Calculated properties

When Ba5SrS2Se4 [C2/m] is calculated with hybrid DFT (HSE06), the calculated band gap is 2.9 eV.
We ran GW (G0W0@PBEsol) on Li2ScAlO4 [I-42m] and found that its calculated band gap is 6.9 eV.
When Hg8SSe7 [P3m1] (on the lattice of Cd8SSe7) is calculated with CAM-B3LYP, the calculated band gap is 2.1 eV.
We ran SCAN+rVV10 on ordered HgGe0.5Si0.5Bi2 [I-4] and found that its calculated band gap is 0.0 eV.
We ran DFT (PBEsol) on GaAl2BSb4 [Pm] and found that its calculated band gap is 0.2 eV.
When ordered SrLuCuSe1.5S1.5 [Cm] (+3% uniaxial strain along [010]) is calculated with hybrid DFT (HSE06), the calculated band gap is 2.2 eV.
We ran PBEsol+DMFT on Ti2CSi [Imm2] and found that its calculated band gap is 0.0 eV.
When MgCd2ZnSe4 [R3m] is calculated with DD-r2SCANH, the calculated band gap is 2.3 eV.
When CuBi2VO6 [C2/m] is calculated with HISS (remark: doubtful: a missing or small moment may come from starting with too little spin, or none), the calculated band gap is 1.6 eV.
When ullmannite-type IrSbSe [P213] is calculated with DFT (PBEsol), the calculated band gap is 1.1 eV.
When Cd2Zr3O8 [C2/m] (-0.8% uniaxial strain along [001]) is calculated with HISS+SOC, the calculated band gap is 5.7 eV.
When CuZnAs [P63mc] is calculated with HSEsol (remark: doubtful), the calculated band gap is 0.3 eV.